DFT results

Formula, Symmetry, System, Method, Remark, Result
Ru, P63/mmc, "in uniaxial strain normal to (11-20), lateral lattice held", DFT-r2SCAN, past the first instability in r2SCAN, "lowest vibrational frequency of a small supercell strained 12% in tension (rigid translations removed, imaginary shown as negative) -0.43 THz; lowest vibrational frequency of a small supercell strained 15% in tension (rigid translations removed, imaginary shown as negative) -1.71 THz"
TiN, #225, "in compression along [100], other stresses relaxed", DFT-r2SCAN, -, "lowest vibrational frequency of a small supercell strained 12% in compression (rigid translations removed, imaginary shown as negative) -1.28 THz"
Ir, #225, "under a constant hydrostatic pressure of 8 GPa, in shear on (111) along [11-2], other stresses relaxed, stress and strain counted from the hydrostatic state", DFT-r2SCAN, past the first instability in r2SCAN, "lowest phonon frequency at 12.2% shear strain (small-supercell wavevectors, translational modes excluded, negative if imaginary) -1.28 THz"
NiAl, #221, "in shear on (123) along [-1-11], other stresses relaxed", DFT-r2SCAN, -, "lowest phonon frequency at 35% shear strain (small-supercell wavevectors, translational modes excluded, negative if imaginary) 2.66 THz"
MgO, Fm-3m, "in tension along [110], other stresses relaxed", DFT-r2SCAN, -, "lowest vibrational frequency of a small supercell strained 15% in tension (rigid translations removed, imaginary shown as negative) 1.58 THz"
TiAl, #123, "L10 structure, in tension along [001], other stresses relaxed", DFT-r2SCAN, past the first instability in r2SCAN, "lowest vibrational frequency of a small supercell strained 20% in tension (rigid translations removed, imaginary shown as negative) 2.53 THz; lowest vibrational frequency of a small supercell strained 30% in tension (rigid translations removed, imaginary shown as negative) -0.69 THz"
AlN, #186, "wurtzite structure, in compression along [2-1-10], other stresses relaxed", DFT-r2SCAN, past the first instability in r2SCAN, "lowest vibrational frequency of a small supercell strained 16% in compression (rigid translations removed, imaginary shown as negative) 3.59 THz; lowest vibrational frequency of a small supercell strained 18% in compression (rigid translations removed, imaginary shown as negative) 3.12 THz; lowest vibrational frequency of a small supercell strained 28% in compression (rigid translations removed, imaginary shown as negative) -19.42 THz"
Mo, #229, "in compression along [100], other stresses relaxed", DFT-r2SCAN, -, "lowest vibrational frequency of a small supercell strained 10% in compression (rigid translations removed, imaginary shown as negative) 3.45 THz"
WSi2, #139, "C11b structure, in biaxial tension in (110), equal strains in the plane, free along its normal", DFT-r2SCAN, past the first instability in r2SCAN, "lowest phonon frequency at 10% biaxial strain (small-supercell wavevectors, translational modes excluded, negative if imaginary) -2.55 THz; lowest phonon frequency at 12% biaxial strain (small-supercell wavevectors, translational modes excluded, negative if imaginary) -4.04 THz"
MoSi2, #139, "C11b structure, under a constant hydrostatic tension of 2 GPa, in tension along [001], other stresses relaxed, stress and strain counted from the hydrostatic state", DFT-r2SCAN, past the first instability in r2SCAN, "lowest vibrational frequency of a small supercell strained 10% in tension (rigid translations removed, imaginary shown as negative) -0.83 THz; lowest vibrational frequency of a small supercell strained 15% in tension (rigid translations removed, imaginary shown as negative) -4.04 THz"
HfO2, P21/c, "baddeleyite structure, axes a < b < c, β = 100°, in uniaxial strain normal to (010), lateral lattice held", DFT-r2SCAN, -, "lowest vibrational frequency of a small supercell strained 7.5% in tension (rigid translations removed, imaginary shown as negative) 2.41 THz"
CoSi2, #225, "fluorite-type structure, in uniaxial strain normal to (111), lateral lattice held", DFT-r2SCAN, -, "lowest vibrational frequency of a small supercell strained 18% in tension (rigid translations removed, imaginary shown as negative) 2.56 THz; lowest vibrational frequency of a small supercell strained 24% in tension (rigid translations removed, imaginary shown as negative) 1.10 THz"
Ta, #229, "under a constant hydrostatic pressure of 4 GPa, in tension along [111], other stresses relaxed, stress and strain counted from the hydrostatic state", DFT-r2SCAN, the structure may change to another form before the highest stress, "lowest vibrational frequency of a small supercell strained 20% in tension (rigid translations removed, imaginary shown as negative) 0.24 THz"
Ge, Fd-3m, "in shear on (111) along [11-2], other stresses relaxed", DFT-r2SCAN, -, "lowest phonon frequency at 24.5% shear strain (small-supercell wavevectors, translational modes excluded, negative if imaginary) 1.94 THz"
SiC, #186, "4H polytype, in biaxial tension in (0001), equal strains in the plane, free along its normal", DFT-r2SCAN, -, "lowest phonon frequency at 16% biaxial strain (small-supercell wavevectors, translational modes excluded, negative if imaginary) 5.38 THz"
W, #229, "in uniaxial strain normal to (100), lateral lattice held", DFT-r2SCAN, -, "lowest vibrational frequency of a small supercell strained 15% in tension (rigid translations removed, imaginary shown as negative) 1.29 THz"